Computed values

We ran r2SCAN+rVV10 on tetragonal MoSi₂(001) on top of monoclinic SrSiO₃(111̄) and found that its minimum distance across the interface d_min is 1.73 Å and its interface dipole is 1.50 eV.